Hf3 Ru1 Zn2, film with its surfaces parallel to the (110) planes, thickness of about 9 Å, with substitution of the outermost Ru by Mn
functional: DFT-PBEsol
DOS near E<sub>F</sub> (about ±0.2 eV): 0.843 states/eV per atom

tetragonal Hf1 N2 V2 W1 (1 1 0) [P4mm, tetragonal], 8.7 Å thick layer
functional: DFT-r2SCAN
⟨d<sub>NN</sub>⟩: 2.062 Å
slab thickness between the outermost nuclei: 6.897 Å
shortest interatomic distance d<sub>min</sub>: 1.928 Å

rock salt InAs [Fm-3m, cubic], mercury-on-indium substitution, 1-in-16 replacement
functional: DFT-HSE06
remark: doubtful: this method may have relaxed the cell to another structure than the given one
substitutional energy: 0.53 eV

tetragonal Ca1 Mg2 Pd9 [P4/mmm, tetragonal]
functional: vdW-DF-cx
DOS near E<sub>F</sub> (about ±0.4 eV): 0.816 states/eV per atom

cubic Cu2 La1 Y1 [Fm-3m, cubic]
functional: DFT-PBEsol
bulk modulus K: 68 GPa

orthorhombic Ru1 Ta2 [Cmcm, orthorhombic]
functional: r2SCAN+SOC
DOS near E<sub>F</sub> (about ±0.4 eV): 0.712 states/eV per atom

orthorhombic Ag2 F8 Ga1 Ni1 (0 1 0) [Cmmm, orthorhombic], 3.7 Å thick layer
functional: DFT-PBEsol
work function φ: 7.07 eV

Ag1 B1 Se2, film with its surfaces parallel to the (110) planes, approximately 8 Å thick, indexed in the ordered unit cell, with Te on the outermost Se sites
functional: DFT-r2SCAN
IP: 5.33 eV